Simulation summary

formula & symmetry & functional & lowest optical phonon at the zone centre (negative if imaginary) [cm⁻¹] \\
\hline
CdZn$_{5}$Se$_{4}$Te$_{2}$ & P31m, trigonal & SevenNet-l3i5 (machine-learned potential) & 41.96 \\